According to optB86b-vdW, SeTeW (C2/m, No. 12) has a net spin moment of 0.00 Bohr magnetons per atom.

At the DFT (r2SCAN) level, CuSr (Pnma, No. 62) shows a net spin moment of 0.00 Bohr magnetons per atom.

At the DFT (r2SCAN) level, Mo3Sb (Pm-3n) shows a net spin moment of 0.00 Bohr magnetons per atom.

According to r2SCAN+rVV10, H6Na2O6Sn (R-3, No. 148) has a net spin moment of 0.00 Bohr magnetons per atom.

According to r2SCAN+rVV10, AsBaPd (P6_3/mmc, No. 194) has a net spin moment of 0.00 Bohr magnetons per atom.

According to r2SCAN+rVV10, MgMo3S4 (P-1, No. 2) has a net spin moment of 0.00 Bohr magnetons per atom.

At the DFT (r2SCAN) level, BaCl2·H2O (Pnma, No. 62) shows a net spin moment of 0.00 Bohr magnetons per atom.

At the r2SCAN+rVV10 level, In2O6Te (P312, No. 149) shows a net spin moment of 0.00 Bohr magnetons per atom.